First-principles data

amorphous InGaZnO4, In atom (bonded to 5 O; 3.45 Å from the defect) at an O vacancy (charge +2; the missing O was bonded to 1 Ga and 3 Zn; nearest metals Zn at 2.1 Å, Zn at 2.6 Å, Zn at 2.7 Å, Ga at 2.9 Å and In at 3.5 Å)
functional: HSE06 on r2SCAN geometries
remark: such values missed their lab check, which had only other elements; a learned potential made the glass; the sign means little, as η is near 1
indium-115 quadrupolar coupling C_Q: -103 MHz